{"formula": "a free-standing (-101) film of 8 cation layers cut from monoclinic (P21/c) HfO2", "case": "with 3 HCl taken up on each face per 35 Å² cell", "xc": "r2SCAN+rVV10", "remark": "not checked against measurements", "mean bond length in cation layer 1 (counted from the surface, mean of both faces) [Å]": 2.183, "mean bond length in cation layer 2 (counted from the surface, mean of both faces) [Å]": 2.128, "mean bond length in cation layer 3 (counted from the surface, mean of both faces) [Å]": 2.125, "mean bond length in cation layer 4 (counted from the surface, mean of both faces) [Å]": 2.124}
{"formula": "freestanding (111)-oriented Hf0.5Zr0.5O2 thin film 5 cation layers thick, cut from the ferroelectric orthorhombic Pca2_1 phase", "case": "polar axis c, Hf and Zr in alternate planes, at -3% biaxial strain, with 1 × (OH⁻ added on the positive face and H⁺ added on the negative face) per 43 Å² cell", "xc": "r2SCAN+rVV10", "remark": "not checked against measurements", "mean bond length in cation layer 1 (counted from the polarization's positive face) [Å]": 2.120, "mean bond length in cation layer 2 (counted from the polarization's positive face) [Å]": 2.119, "mean bond length in cation layer 3 (counted from the polarization's positive face) [Å]": 2.117, "mean bond length in cation layer 4 (counted from the polarization's positive face) [Å]": 2.116, "mean bond length in cation layer 5 (counted from the polarization's positive face) [Å]": 2.099}
{"formula": "free-standing (011) slab of antipolar orthorhombic (Pbca) ZrO2 with 8 cation layers", "case": "orientation given for a 10.1 × 5.3 × 5.1 Å bulk cell, each surface carrying 6 adsorbed H2O per 74 Å²", "xc": "r2SCAN+rVV10", "remark": "not checked against measurements", "mean bond length in cation layer 1 (counted from the surface, mean of both faces) [Å]": 2.144, "mean bond length in cation layer 2 (counted from the surface, mean of both faces) [Å]": 2.150, "mean bond length in cation layer 3 (counted from the surface, mean of both faces) [Å]": 2.150, "mean bond length in cation layer 4 (counted from the surface, mean of both faces) [Å]": 2.151}